Simulation summary

| Compound | Symmetry | Case | Method | Remark | ¹⁷O isotropic hyperfine coupling constant [MHz] | ¹⁷O anisotropic HFCC A_aniso (A∥ = A_iso + 2A_aniso) [MHz] | CQ(¹⁷O) [MHz] | EFG asymmetry (Vxx − Vyy)/Vzz | Atomic spin population (Voronoi partitioning) [electrons] | s-orbital spin population in the atom's PAW sphere [electrons] |
|---|---|---|---|---|---|---|---|---|---|---|
| ordered Hf0.5Zr0.5O2 | Pc | complex of a Mg dopant on a Hf site and an O vacancy (Mg_Hf–V_O), polar orthorhombic phase, Hf and Zr in alternate (001) planes, charge +1, spin 1/2, on the O site with 2 Hf and 1 Zr at a mean 2.11 Å, about C1 symmetry, nucleus: O with 2 Zr at 2.03 to 2.29 Å and 1 Hf at 2.11 Å, 2.55 Å from the atom with the most spin | hybrid DFT (HSE06) | this charge is never the stable one | -16.0 | -16.2 | 2.04 | 0.86 | 0.093 | 0.003 |